Calculated properties

cubic MoTi [Pm-3m], neutral missing Mo atom (v_Mo), supercell size: 32 atoms; PBEsol; average nearest-neighbor outward relaxation at the defect site: -0.011 Å; largest displacement magnitude among host-lattice atoms: 0.063 Å
hexagonal Zr2AlN [P63/mmc], neutral missing Al atom (v_Al), supercell size: 32 atoms; PBE; average nearest-neighbor outward relaxation at the defect site: -0.016 Å; largest displacement magnitude among host-lattice atoms: 0.071 Å